At the PET-OMAD-S (machine-learned potential) level, the (0001) face of rhombohedral Mg1 Pd4 Sn2 (R-3m, rhombohedral) (14.5 Å film) shows a surface energy per unit area of 0.7 J m-2.
At the PET-MAD-S 1.6 (machine-learned potential) level, the (001) surface of SrH4N2 (I41/amd) (5.5 Å film) shows a surface energy per unit area of 0.4 J m-2.
According to MACE-MPA-0 (machine-learned potential), the (11-20) face of rhombohedral S1 Se3 Te1 Zn5 (R3m, rhombohedral) (4.0 Å film) has a surface energy per unit area of 0.2 J m-2.
According to BEEF-vdW, the (100) face of orthorhombic B1 Cu2 Se3 (Cmc21, orthorhombic) (16.4 Å film) (remark: doubtful: it includes the strain energy of another functional's geometry) has a surface energy per unit area of 0.3 J m-2.
According to DFT-PBEsol, the (10-10) face of hexagonal Au1 O2 Y1 (P63/mmc, hexagonal) (12.2 Å film) has a surface energy per unit area of 0.7 J m-2.
According to DFT-PBEsol, the (010) face of monoclinic Ag1 Al5 Co2 Cu2 (Cm, monoclinic) (8.0 Å film) has a surface energy per unit area of 1.7 J m-2.
At the DFT (r2SCAN) level, the (010) face of monoclinic K2 S4 Sr1 Zn2 (C2/m, monoclinic) (6.0 Å film) shows a surface energy per unit area of 0.6 J m-2.
According to DFT (r2SCAN), the (010) surface of In2S3 (Fddd) (8.0 Å film) has a surface energy per unit area of 0.4 J m-2.
At the DFT-PBEsol level, the (110) face of cubic Ag1 F6 Ni1 Rb2 (Fm-3m, cubic) (11.9 Å film) shows a surface energy per unit area of 0.4 J m-2.
At the r2SCAN+D3(BJ)-ATM level, the (001) face of monoclinic Ag2 Sr1 Te2 (C2/c, monoclinic) (10.1 Å film) shows a surface energy per unit area of 0.3 J m-2.
At the hybrid DFT (HSE06) level, the (100) surface of BaAuIn2Ge (I4mm) (7.0 Å film) (remark: doubtful: it includes the strain energy of another functional's geometry) shows a surface energy per unit area of 0.6 J m-2.
According to DFT-PBEsol, the (001) surface of Fe2Ni (Cmcm) (8.5 Å film) has a surface energy per unit area of 2.7 J m-2.
According to PBEsol+SOC, the (11-20) face of trigonal Ba1 Mn1 O6 Pt1 (P312, trigonal) (7.7 Å film) (remark: doubtful: it includes the strain energy of another functional's geometry) has a surface energy per unit area of 0.9 J m-2.
At the hybrid DFT (HSE06) level, the (010) face of orthorhombic Cd4 S4 Se1 Zn1 (Imm2, orthorhombic) (6.1 Å film) shows a surface energy per unit area of 0.4 J m-2.
According to hybrid DFT (HSE06), the (110) face of tetragonal Mo3 V5 (P4/mmm, tetragonal) (10.7 Å film) (remark: doubtful: it includes the strain energy of another functional's geometry) has a surface energy per unit area of 2.8 J m-2.
At the hybrid DFT (HSE06) level, the (010) face of monoclinic Cd1 Hg4 S6 Zn1 (Cm, monoclinic) (18.4 Å film) shows a surface energy per unit area of 0.2 J m-2.